First-principles data

[r2SCAN+rVV10] 2×1-reconstructed clean Ge(001), reaction AsH3(g) → AsH2* + H* (dissociative adsorption; AsH2 goes to the Ga atom and H to the Ge atom) at the two atoms of one dimer (bare Ge and bare Ga), surface supercell of 2.56 nm² (remark: this method missed its lab check on barriers; a higher saddle may lie on the way; the adsorbed state is at another site): E_a (relative to the adsorbed state) = 0.79 eV
[a collision-limit estimate on CCSD(T)//PBE0-D3(BJ)] the gas-phase reaction Re(CO)4 → Re(CO)3 + CO (remark: not checked against measurements; the program warned about an electronic state): upper-limit estimate of log10(k_∞ / s⁻¹) at T = 200 °C = -1.9, upper-limit estimate of log10(k_∞ / s⁻¹) at T = 300 °C = 1.7, upper-limit estimate of log10(k_∞ / s⁻¹) at T = 400 °C = 4.1